Simulation summary

Within r2SCAN+rVV10, InReS3 (space group P-1) is found to have an energy relative to competing phases of 22 meV per atom.
Within r²SCAN, monoclinic YNiRuIrPdZn (space group No. 8) is found to have an energy relative to competing phases of 82 meV per atom, an E_coh of 5.09 eV atom⁻¹ and an electronic DOS g(EF) of 0.58 per eV per atom.
Within r²SCAN, monoclinic LiV₇As₈ (lithium vanadium arsenide) (space group No. 12) is found to have an energy relative to competing phases of 32 meV per atom and an electronic DOS g(EF) of 0.37 per eV per atom.
Within r²SCAN, triclinic BaCl₂F₇ (space group No. 1) is found to have an energy relative to competing phases of 12 meV per atom.
monoclinic La₂PNSe₄ (space group No. 4) was studied in r2SCAN+rVV10, where its energy relative to competing phases equals 102 meV per atom and its E_coh equals 4.97 eV atom⁻¹.
ZnScNb2N5 (space group Cm) was studied in r²SCAN, where its energy relative to competing phases equals 114 meV per atom and its E_coh equals 5.79 eV atom⁻¹.
Within r2SCAN+rVV10, monoclinic Ta₄SnAs₅ (tantalum tin arsenide) (space group No. 8) is found to have an energy relative to competing phases of 41 meV per atom and an electronic DOS g(EF) of 0.19 per eV per atom.
Within r²SCAN, orthorhombic Cs₃Ag₃Bi₂ intermetallic (space group No. 64) (remark: with spin-orbit coupling) is found to have an energy relative to competing phases of 58 meV per atom.
tetragonal NbFe₂Au₇ intermetallic (space group No. 129) was studied in r²SCAN, where its energy relative to competing phases equals 4 meV per atom.
Within r2SCAN+rVV10, triclinic Ag₂Ge₂RuS₅ (space group No. 1) is found to have an energy relative to competing phases of 88 meV per atom and an electronic DOS g(EF) of 0.29 per eV per atom.
RuNb2O6 (space group Pbcn) was studied in r²SCAN, where its energy relative to competing phases equals 97 meV per atom and its E_coh equals 6.37 eV atom⁻¹.
BiFeO3 (space group Cc) was studied in r²SCAN, where its energy relative to competing phases equals 97 meV per atom.
monoclinic CsFeMoO₅ (cesium iron molybdenum oxide) (space group No. 4) was studied in r²SCAN, where its energy relative to competing phases equals 48 meV per atom.
ZnSnWSe5 (space group P1) was studied in r2SCAN+rVV10, where its energy relative to competing phases equals 38 meV per atom and its electronic DOS g(EF) equals 0.07 per eV per atom.
TiAsO3 (space group C2) was studied in r2SCAN+U+rVV10, where its energy relative to competing phases equals 37 meV per atom.
orthorhombic MnFeSi₅ (manganese iron silicide) (space group No. 65) was studied in r²SCAN, where its energy relative to competing phases equals 78 meV per atom and its electronic DOS g(EF) equals 0.30 per eV per atom.
cubic KFe₄Sb₁₂ (potassium iron antimonide) (space group No. 204) was studied in r²SCAN (remark: with spin-orbit coupling), where its energy relative to competing phases equals 41 meV per atom.
Within B3LYP, monoclinic Ca₃TbAlTi₃O₁₂ (space group No. 7) is found to have an energy relative to competing phases of 32 meV per atom.
hexagonal MgPtGa intermetallic (space group No. 194) was studied in r²SCAN (remark: with spin-orbit coupling), where its energy relative to competing phases equals 52 meV per atom.
Within r2SCAN+U+rVV10, triclinic AuCrF₇ (gold chromium fluoride) (space group No. 2) is found to have an energy relative to competing phases of 10 meV per atom.
Within r²SCAN, Zr3Cu5 (space group P21) is found to have an energy relative to competing phases of 49 meV per atom, an E_coh of 4.70 eV atom⁻¹ and an electronic DOS g(EF) of 0.69 per eV per atom.
orthorhombic CoFeSc₂GaO₇ (space group No. 51) was studied in r2SCAN+U, where its energy relative to competing phases equals 35 meV per atom.
trigonal Sb₄As₂Te₃ (space group No. 156) was studied in r2SCAN+rVV10, where its energy relative to competing phases equals 59 meV per atom and its E_coh equals 2.77 eV atom⁻¹.
rhombohedral Cs₂K₄CdP₂Te (space group No. 166) was studied in r²SCAN, where its energy relative to competing phases equals 39 meV per atom.